An O atom (bonded to 2 In and 1 Ga; 3.68 Å from the defect) at an O vacancy holding two H (charge +2; as one H on metal and a hydroxyl; the missing O was bonded to 2 In, 1 Ga and 1 Zn; nearest metals Ga at 2.0 Å, In at 2.2 Å, Zn at 2.5 Å, In at 2.5 Å and Zn at 3.2 Å) in amorphous InGaZnO4 was studied in HSE06 on r2SCAN geometries (remark: such values missed their lab check; a learned potential made the glass), where its ¹⁷O C_Q equals 4.81 MHz. Within rev-vdW-DF2//r2SCAN+rVV10, Cl₂ adsorbed on α-cristobalite SiO₂(101) with 2.4 × 10¹⁴ OSiMe3 and 2.4 × 10¹⁴ OH per cm² (coverage 0.61 per nm², reacted: split into CH3Cl (with CH3 from the surface, unbound) and Cl (on Si), 1 Cl-Cl bond opened) (remark: not checked against measurements; one of several forms of this termination; other products may be lower) is found to have a reactive adsorption energy E_ads vs. gas-phase adsorbate (more negative = stronger binding) of -2.46 eV.